| crystal | case | method | remark | result |
|---|---|---|---|---|
| R-type (AbA BcB) heterobilayer of MoSSe atop WSe2 (S-Mo-Se with S at the interface) | stacking sequence read from the bottom up, capital letters denote anions, lattice-matched by strain | optB86b-vdW | not checked against measurements | electrostatic potential difference (vacuum above minus vacuum below) 532.7 mV; rigid-layer shear (C) mode frequency 18.8 cm⁻¹; rigid-layer compressional mode frequency 29.7 cm⁻¹ |
| bilayer of α-In2Se3 (fourfold side down) in AbBcA CaAbC stacking | stacking sequence read from the bottom up, capital letters denote anions | rev-vdW-DF2 | not checked against measurements; rough, as the gap is nearly or fully closed; a layer's own planes slip at some shifts, so it may keep its form only by symmetry | electrostatic potential difference (vacuum above minus vacuum below) -1887.8 mV; rigid-layer shear (C) mode frequency 11.1 cm⁻¹; rigid-layer compressional mode frequency 21.8 cm⁻¹ |
| a parallel bilayer of MgCl2 on H-MoTe2 in AbA CaB stacking | sites lettered from the bottom, anions in capitals, strained to a common lattice | optB86b-vdW | not checked against measurements | electrostatic potential difference (vacuum above minus vacuum below) 177.6 mV; rigid-layer shear (C) mode frequency 13.9 cm⁻¹; rigid-layer compressional mode frequency 33.3 cm⁻¹ |
| a 5-layer stack of WS2 in AbA BcB AbA BcB CbC stacking | sites lettered from the bottom, anions in capitals | HSE06-D3(BJ) on r²SCAN+rVV10 geometries | not checked against measurements | electrostatic potential difference (vacuum above minus vacuum below) -48.5 mV; P_2D (out of plane, positive upward) -0.429 pC/m |
| H-WSTe/MoSe2 heterobilayer with AbA CaC stacking (top layer S-W-Te from the bottom up) | stacking sequence read from the bottom up, capital letters denote anions, lattice-matched by strain | rev-vdW-DF2 | not checked against measurements | electrostatic potential difference (vacuum above minus vacuum below) 1444.1 mV; rigid-layer shear (C) mode frequency 15.9 cm⁻¹; rigid-layer compressional mode frequency 28.4 cm⁻¹ |
| anti-aligned HfSe2 bilayer in the AbC AcB registry | stacking sequence read from the bottom up, capital letters denote anions | rev-vdW-DF2 | not checked against measurements | electrostatic potential difference (vacuum above minus vacuum below) 80.5 mV; rigid-layer shear (C) mode frequency 11.8 cm⁻¹; rigid-layer compressional mode frequency 27.3 cm⁻¹; V_top − V_bottom (mean electrostatic potential at each layer's atoms) 68.3 mV |
| 5-layer stack of BN in Ab Bc Cb Bc Ca stacking | stacking sequence read from the bottom up, capital letters denote anions | HSE06-D3(BJ) on r²SCAN+rVV10 geometries | not checked against measurements | electrostatic potential difference (vacuum above minus vacuum below) 228.4 mV; P_2D (out of plane, positive upward) 2.022 pC/m |
| an antiparallel bilayer of HfS2 in AbC AcB stacking | at +4% biaxial strain, sites lettered from the bottom, anions in capitals | optB86b-vdW | not checked against measurements | electrostatic potential difference (vacuum above minus vacuum below) 2.5 mV; rigid-layer shear (C) mode frequency 13.7 cm⁻¹; rigid-layer compressional mode frequency 30.8 cm⁻¹; V_top − V_bottom (mean electrostatic potential at each layer's atoms) -1.4 mV |
| 4-layer-thick MoS2 nanosheet with an AbA BcB CaC AcA stacking pattern | stacking sequence read from the bottom up, capital letters denote anions | HSE06-D3(BJ) on r²SCAN+rVV10 geometries | not checked against measurements | electrostatic potential difference (vacuum above minus vacuum below) -102.6 mV; P_2D (out of plane, positive upward) -0.908 pC/m |
| 5-monolayer-thick WSe2 film stacked AbA/BcB/AbA/CaC/AcA from bottom to top | stacking sequence read from the bottom up, capital letters denote anions | HSE06-D3(BJ) on r²SCAN+rVV10 geometries | not checked against measurements | electrostatic potential difference (vacuum above minus vacuum below) 46.6 mV; P_2D (out of plane, positive upward) 0.413 pC/m |
| a stack of MoS2, WS2 and WS2 (bottom to top) in AbA BcB CbC stacking | sites lettered from the bottom, anions in capitals, strained to a common lattice | HSE06-D3(BJ) on r²SCAN+rVV10 geometries | not checked against measurements | electrostatic potential difference (vacuum above minus vacuum below) -25.5 mV; P_2D (out of plane, positive upward) -0.226 pC/m |
| a bilayer of WSSe (Se-W-S from the bottom) on MoSSe (S-Mo-Se from the bottom) in AbA BcB stacking | sites lettered from the bottom, anions in capitals, strained to a common lattice | optB86b-vdW | not checked against measurements | electrostatic potential difference (vacuum above minus vacuum below) 20.9 mV; rigid-layer shear (C) mode frequency 16.6 cm⁻¹; rigid-layer compressional mode frequency 28.9 cm⁻¹ |
| a parallel bilayer of boron phosphide on MoS2 in AbA Ab stacking | sites lettered from the bottom, anions in capitals, strained to a common lattice | rev-vdW-DF2 | not checked against measurements | electrostatic potential difference (vacuum above minus vacuum below) 155.2 mV |
| bilayer of α-In2Se3-type Ga2S3 (fourfold side down) midway between AbBcA BcCaB and AbBcA CaAbC stacking | stacking sequence read from the bottom up, capital letters denote anions | optB86b-vdW | not checked against measurements | electrostatic potential difference (vacuum above minus vacuum below) -2792.6 mV |